Computed values

- Ca2CdI6 (space group #12), two-dimensional structure, 3 monolayers: HISS electron affinity (EA) 3.6 eV
- Y6C2NTe3, (010)-oriented slab, ~11 Å slab cut parallel to {11-20} of the hexagonal parent structure, with Se occupying the outermost Te sites: HSE06 work function φ 2.9 eV